Computed values

Task: estimate the HSE06-D3(BJ)//r2SCAN+rVV10 result for the reaction O-H* + MoOF4 → O-MoOF3* + HF at a full inhibitor layer of acetic acid (bound by AcOH + OH* → C2H3O2* + H2O; 3.4 per nm²), less one molecule per cell, on amorphous SiO2 with 4.1×10¹⁴ OH/cm² (1.45 nm² of surface per supercell) (remark: not checked against measurements; one patch of a glass that a learned potential made; the slab has a lower form).
Answer: ETS − E(separated reactants) 0.07 eV, barrier height measured from the adsorbed state 1.06 eV, transition-state destabilization by the inhibitor (positive if raised), inhibited minus uninhibited surface at their respective best sites 0.58 eV, reaction energy to the adsorbed products, relative to the separated reactants -0.82 eV and reaction energy to the fully separated products, referenced to the separated reactants -0.18 eV

Task: estimate the ωB97M-V//r2SCAN+rVV10 result for the reaction [CH3O3S]* + MoO2Cl2 → Cl* + [CH3O3S]MoO2Cl at a full inhibitor layer of methanesulfonic acid (bound by MeSO3H + NH2* → CH3SO3* + NH3; 3.4 per nm²), less one molecule per cell, on amorphous Si3N4 with 4.3 NH2 and 4.3 NH per nm² (1.16 nm² cell) (remark: not checked against measurements; its edge-sharing tetrahedra may be unusually reactive; one patch of a glass that a learned potential made; the slab has a lower form).
Answer: ETS − E(separated reactants) 1.28 eV, barrier height measured from the adsorbed state 2.33 eV, reaction energy to the adsorbed products, relative to the separated reactants -0.28 eV and reaction energy to the fully separated products, referenced to the separated reactants 0.90 eV

Q: What does rev-vdW-DF2//r2SCAN+rVV10 give for the reaction RuCp2 → C10H9Ru* + H* (by C-H scission, with the H going to the surface's N; RuCp2 = bis(cyclopentadienyl)ruthenium) at a full inhibitor layer of bis(dimethylamino)dimethylsilane (bound by SiMe2(NMe2)2 → SiC4H12N* + C2H6N*; 1.1 per nm²) on bare (100) face of TiN (1.78 nm² of surface per supercell) (remark: not checked against measurements)?
A: The ETS − E(separated reactants) is 1.11 eV, the transition-state destabilization by the inhibitor (positive if raised), inhibited minus uninhibited surface at their respective best sites is 0.69 eV and the reaction energy to the adsorbed products, relative to the separated reactants is 0.84 eV.

Q: What does r2SCAN+rVV10 give for the reaction RuCpEt(CO)2 → C9H9O2Ru* + H* (by C-H scission; RuCpEt(CO)2 = dicarbonyl(cyclopentadienyl)(ethyl)ruthenium) at a full inhibitor layer of acetic acid (bound by AcOH → C2H3O2* + ½ H2; 7.6 per nm²) on clean Ru(0001) (1.57 nm² of surface per supercell) (remark: not checked against measurements; from a constrained structure, not a true saddle; the inhibitors move aside, over an unknown barrier)?
A: The ETS − E(separated reactants) is 3.15 eV, the barrier height measured from the adsorbed state is 3.64 eV and the transition-state destabilization by the inhibitor (positive if raised), inhibited minus uninhibited surface at their respective best sites is 6.19 eV.

Q: What does HSE06-D3(BJ)//r2SCAN+rVV10 give for the reaction O-[C3H9Si]* + MoCp2H2 → O-MoH(C5H5)2* + [C3H9Si]H (MoCp2H2 = bis(cyclopentadienyl)dihydridomolybdenum) at a full inhibitor layer of (dimethylamino)trimethylsilane (bound by SiMe3(NMe2) + H* → SiC3H9* + C2H7N; 2.7 per nm²) on amorphous Al2O3 with 7.2 OH per nm² (1.11 nm² cell) (remark: not checked against measurements; from a constrained structure, not a true saddle; one patch of a glass that a learned potential made; the slab has a lower form)?
A: The ETS − E(separated reactants) is 2.92 eV and the barrier height measured from the adsorbed state is 3.66 eV.

Task: estimate the optB88-vdW//r2SCAN+rVV10 result for the reaction Hf(NMe2)4 → C8H23HfN4* + H* (by C-H scission; Hf(NMe2)4 = tetrakis(dimethylamido)hafnium) at a full inhibitor layer of benzaldehyde (bound by benzaldehyde → C7H5O* + ½ H2; 2.0 per nm²) on clean W(110) (1.48 nm² of surface per supercell) (remark: not checked against measurements).
Answer: ETS − E(separated reactants) -0.40 eV, barrier height measured from the adsorbed state 0.55 eV, transition-state destabilization by the inhibitor (positive if raised), inhibited minus uninhibited surface at their respective best sites 2.53 eV and reaction energy to the adsorbed products, relative to the separated reactants -1.35 eV

Task: estimate the optB88-vdW//r2SCAN+rVV10 result for the reaction SiH2Cl2 → SiH2Cl* + Cl* on buckled-dimer p(2×2) phase of the clean Si0.5Ge0.5 (100) face (1.22 nm² of surface per supercell) (remark: r2SCAN+rVV10 missed its lab check on barriers; a lower path may exist; one random arrangement of the alloy).
Answer: ETS − E(separated reactants) -0.27 eV

Q: What does rev-vdW-DF2//r2SCAN+rVV10 give for the reaction Ru(EtCp)2 → C14H17Ru* + H* (by C-H scission; Ru(EtCp)2 = bis(ethylcyclopentadienyl)ruthenium) at a full inhibitor layer of methanethiol (bound by MeSH → CH3S* + ½ H2; 6.1 per nm²) on clean Cu(111) (1.48 nm² of surface per supercell) (remark: not checked against measurements; an unconfirmed saddle)?
A: The ETS − E(separated reactants) is 1.53 eV, the barrier height measured from the adsorbed state is 2.24 eV and the transition-state destabilization by the inhibitor (positive if raised), inhibited minus uninhibited surface at their respective best sites is 1.19 eV.

Task: estimate the rev-vdW-DF2//r2SCAN+rVV10 result for the reaction Ru(C6H6)(chd) → Ru(chd)* + C6H6* (Ru(C6H6)(chd) = (benzene)(1,3-cyclohexadiene)ruthenium) on clean Co(0001) (0.84 nm² of surface per supercell) (remark: r2SCAN+rVV10 missed its lab check on barriers; a higher saddle may lie on the way; crowded by its periodic images; the saddle may be that of another motion).
Answer: ETS − E(separated reactants) -1.37 eV

Task: estimate the HSE06-D3(BJ)//r2SCAN+rVV10 result for the reaction [C4H9S]* + Ru(EtCp)2 → EtCp* + [C4H9S]Ru(EtCp) (Ru(EtCp)2 = bis(ethylcyclopentadienyl)ruthenium) at a full inhibitor layer of butanethiol (bound by BuSH + OH* → C4H9S* + H2O; 5.7 per nm²), less one molecule per cell, on wurtzite CoO(0001) with 5.7 bridging OH per nm² (a model of cobalt's native oxide) (1.40 nm² cell) (remark: not checked against measurements; from a constrained structure, not a true saddle).
Answer: ETS − E(separated reactants) 6.49 eV and barrier height measured from the adsorbed state 7.08 eV

Q: What does optB88-vdW//r2SCAN+rVV10 give for the reaction [C6H5N]H* + MoCl5 → [C6H5N]MoCl4* + HCl at a full inhibitor layer of aniline (bound by aniline → C6H6N* + ½ H2; 2.6 per nm²) on clean Mo(110) (1.54 nm² of surface per supercell) (remark: not checked against measurements)?
A: The ETS − E(separated reactants) is -0.61 eV, the reaction energy to the adsorbed products, relative to the separated reactants is -1.38 eV and the reaction energy to the fully separated products, referenced to the separated reactants is -0.74 eV.

Q: What does r2SCAN+rVV10 give for the reaction Hf(NMe2)4 → Hf(NMe2)3* + NMe2* (Hf(NMe2)4 = tetrakis(dimethylamido)hafnium) at a full inhibitor layer of bis(dimethylamino)dimethylsilane (bound by SiMe2(NMe2)2 + H* → SiC4H12N* + C2H7N; 1.4 per nm²) on Cu2O(100) surface bearing 5.6 bridging OH groups per nm², representing the native oxide of copper (1.43 nm² of surface per supercell) (remark: not checked against measurements; from a constrained structure, not a true saddle)?
A: The ETS − E(separated reactants) is 1.12 eV and the barrier height measured from the adsorbed state is 2.16 eV.